Simulation summary

Compound	System	Functional	Remark	Log10 of the uptake rate on bare Ge over that on SiO2 (400 °C)	Log10 of the uptake rate on bare Ge over that on SiO2 (500 °C)
bare (100) face of germanium (asymmetric dimers, p(2×2) periodicity) versus noncrystalline SiO2 carrying 4.1 OH groups per square nanometre	initial uptake of SiCl4 with no inhibitor, precursor supplied at 10 Pa	transition-state theory on HSE06-D3(BJ)//r²SCAN+rVV10 (no better than guessing on published processes)	r2SCAN+rVV10 missed its lab check on sticking probabilities; first steps on ideal surfaces, not a film's selectivity; one patch of a glass that a learned potential made; the reference surface relaxed to a lower form; the slab has a lower form; this approach missed its lab check on selectivity; uptake on bare Ge may be too low	5.4	4.3